DFT results

the F-43m phase of AlAs with Ge-for-As substitution at 6.25% of the As positions (doping level 1.4×10²¹ cm⁻³) (periodic charge-neutral doping, pristine r2SCAN lattice constants, SOC not included) was studied in HSE06 on r2SCAN geometries (remark: this method missed its lab check), where its calculated doping-induced change in the separation of the host-like conduction and valence band edges equals -0.230 eV.
Within r2SCAN meta-GGA, silicon (space group Fd-3m) substitutionally doped with titanium to 7.7×10²⁰ atoms/cm³ (1.56 atomic percent) (periodic charge-neutral doping, pristine r2SCAN lattice constants, SOC not included) (remark: the same calculation in HSE06 missed its lab check) is found to have a calculated doping-induced change in the separation of the host-like conduction and valence band edges of -0.017 eV.
rutile GeO2 (P42/mnm) with Hf on 6.25% of the Ge sites (2.2×10²¹ cm⁻³) (periodic array of neutral dopants, at the undoped r2SCAN lattice, no spin-orbit coupling) was studied in r2SCAN meta-GGA (remark: the same calculation in HSE06 missed its lab check), where its calculated doping-induced change in the separation of the host-like conduction and valence band edges equals 0.316 eV.
α-Ga2O3 (R-3c) with Ta on 3.12% of the Ga sites (1.3×10²¹ cm⁻³) (periodic array of neutral dopants, at the undoped r2SCAN lattice, site symmetry 1, no spin-orbit coupling) was studied in r2SCAN meta-GGA (remark: the same calculation in HSE06 missed its lab check; another form is close in energy, and other methods may prefer it), where its calculated doping-induced change in the separation of the host-like conduction and valence band edges equals 0.098 eV.
Zn-site-doped InGaZnO4 (R3m, Ti/(Ti + Zn) = 4 at.%, N_Ti = 4.9×10²⁰ cm⁻³) (crystalline, separate Ga and Zn layers, periodic dopants (q = 0), undoped r2SCAN cell, w/o SOC) was studied in LAK on r2SCAN geometries (remark: the same calculation in HSE06 missed its lab check), where its calculated doping-induced change in the separation of the host-like conduction and valence band edges equals 0.009 eV.
InGaZnO4:Re (R3m, 11.1% substitution on the Zn site, [Re] = 1.4×10²¹ cm⁻³) (Ga/Zn layered crystal (distinct Ga and Zn layers), neutral dopant superlattice, pristine r2SCAN lattice constants, dopant site symmetry 1, without spin-orbit coupling) was studied in HSE06 on r2SCAN geometries (remark: this method missed its lab check; another form is close in energy, and other methods may prefer it), where its calculated doping-induced change in the separation of the host-like conduction and valence band edges equals 0.058 eV.
GaP (F-43m) with Te replacing 3.12% of the P atoms (7.7×10²⁰ cm⁻³) (periodic charge-neutral doping, pristine r2SCAN lattice constants, SOC not included) was studied in r2SCAN meta-GGA (remark: the same calculation in HSE06 missed its lab check), where its calculated doping-induced change in the separation of the host-like conduction and valence band edges equals -0.038 eV.
cubic SrTiO3 (Pm-3m) with Cl on 4.17% of the O sites (2.1×10²¹ cm⁻³) (periodic array of neutral dopants, at the undoped r2SCAN lattice, no spin-orbit coupling) was studied in LAK on r2SCAN geometries (remark: the same calculation in HSE06 missed its lab check; forms that distort the whole host were lower), where its calculated doping-induced change in the separation of the host-like conduction and valence band edges equals 0.133 eV.